Simulation summary

With hybrid DFT (HSE06), we obtain for In4Sc [#11] an average DOS within approximately ±0.2 eV of the Fermi level of 0.379 states/eV per atom.
With PET-OMat-S (machine-learned potential), we obtain for Pd7PbP2 [I4/mmm] (-2.4% biaxial strain in the (001) plane) an average volume per atom of 15.9 Å^3/atom.
With hybrid DFT (HSE06), we obtain for ordered Ta0.875Nb0.125 [#47] (remark: doubtful: it includes the strain energy of another functional's geometry) an E_f of -0.01 eV/atom.
With LAK, we obtain for AlReV2 [#131] an E_f of -0.40 eV/atom.